Computed values

[r2SCAN] Ho2HgPb3 (Amm2): V/N = 27 Å³ per atom
[r2SCAN+rVV10] tetragonal BiGa2S4 (No. 126): bulk elastic modulus = 28 GPa
[r2SCAN] monoclinic BaF5La (No. 15): rigidity modulus = 17 GPa, Young's modulus of elasticity = 47 GPa
[vdW-DF2] monoclinic C6H2F4 (No. 14): crystallographic density Dx = 1.82 g cm⁻³, energy above the convex hull of competing phases = 256 meV/atom
[AMSET (on r2SCAN's bands)] orthorhombic Ca5N5P (No. 57), wavelength: 280, thickness: 2000, diameter: 50, bias: 3, gap: HSE06, bands: semilocal: μe in the photodiode = 29.9 cm2/V·s, hole mobility in the photodiode = 2.0 cm2/V·s
[r2SCAN+rVV10] ilmenite-type NaNbO3 (No. 148): lattice thermal conductivity along the a axis at room temperature from the Boltzmann transport equation with r2SCAN = 6.75 W/(m K), b-axis κl at room temperature obtained by solving the BTE with the r²SCAN functional = 6.75 W/(m K), lattice thermal conductivity along [001] at room temperature obtained by solving the BTE with r2SCAN force constants = 3.32 W/(m K), thermal-conductivity-weighted median phonon mean free path at room temperature from r2SCAN BTE calculations = 26.1 nm, isotopically pure average lattice thermal conductivity at room temperature (r2SCAN, BTE) = 5.61 W/(m K), four-phonon contribution to the total scattering rate of heat-carrying phonons at room temperature (BTE, r2SCAN) = 6.9 %
[r2SCAN+rVV10] SbSeS5 (P1): rigidity modulus = 5 GPa, Young's modulus of elasticity = 12 GPa
[r2SCAN+rVV10] rhombohedral CaPbTe2 (No. 166): calculated energy band gap = 1.9 eV
[r2SCAN] tetragonal Ir4Mg3U (No. 123): crystallographic density Dx = 13.95 g cm⁻³, energy above the convex hull of competing phases = -22 meV/atom, cohesive energy Ec = 5.42 eV/atom, DOS(EF) = 0.35 per eV per atom
[r2SCAN] monoclinic Al4Mo3Si2 (No. 5): crystallographic density Dx = 5.75 g cm⁻³, energy above the convex hull of competing phases = 69 meV/atom, cohesive energy Ec = 4.84 eV/atom, DOS(EF) = 0.49 per eV per atom
[r2SCAN+rVV10] LiGeSbTe3 (P3m1): E_f = -0.3 eV/atom
[r2SCAN] monoclinic CCrV3 (No. 12): crystallographic density Dx = 6.21 g cm⁻³, energy above the convex hull of competing phases = 82 meV/atom, cohesive energy Ec = 5.28 eV/atom, DOS(EF) = 0.35 per eV per atom